First-principles data

TiOBr (space group Pmmn); HSE06; calculated smallest direct band-gap energy E_g,dir: 2.32 eV; vs experiment: band gap = 1.65 eV